Computed values

alpha-alumina (R3̄c, No. 167), complex formed by yttrium substituting for aluminum and carbon substituting for aluminum, ground-state configuration in each charge state by HSE (remark: the supercell may bias an open shell's anisotropy; a charge isn't stable at this strain; not checked against measurements) => CTL (0/-1) referenced to the valence band edge, +2% in-plane biaxial strain on (001) 4.578 eV